First-principles data

DFT-PBEsol predicts that the band of the rock of CH3 bonded to Si (the 2nd highest in wavenumber of 3 such; 2 modes per cell) at the reacting site after the step N-H* + SiMe3(NMe2) → N-SiMe3* + HNMe2 on (101)-oriented alpha-cristobalite SiO<sub>2</sub> with 4.9 surface NH<sub>2</sub> sites per nm² (lateral cell size 1.6 nm²) (remark: such values missed their lab check in r2SCAN+rVV10; one of several forms of this termination; the product may have lower forms) has a harmonic vibrational frequency (intensity-weighted average) of 750 cm^-1. DFT (r2SCAN) predicts that the H–In complex (H<sub>i</sub>–In<sub>Ga</sub>) in GaN (charge -1, Cs symmetry, local vibrational mode: the highest of 3, mainly a stretch of In-H) has a vibrational frequency in the harmonic approximation of 1509 cm^-1, a harmonic mode frequency ω (72-site supercell, Brillouin zone sampled at one point) of 1521 cm^-1 and a harmonic LVM frequency ω after D-for-H substitution at the defect of 1087 cm^-1. PBEsol at r²SCAN's lattice gives the H–S complex (H<sub>i</sub>–S<sub>Si</sub>) in Si (charge +1, C3v symmetry, local vibrational mode: the 2nd highest of 2, a bend or wag of H across its bond to Si, 2-fold degenerate) a harmonic mode frequency ω (64-site supercell, Brillouin zone sampled at one point) of 755 cm^-1. PBEsol at r²SCAN's lattice predicts that the Si–Al complex (Si<sub>Ga</sub>–Al<sub>Ga</sub>) in InGaZnO<sub>4</sub> (P2/m) (Ga and Zn ordered in rows, charge +1, C1 but nearly Cs symmetry, local vibrational mode: the 3rd highest of 6) (remark: its lab check passed, but had no case like this) has a vibrational frequency in the harmonic approximation of 778 cm^-1.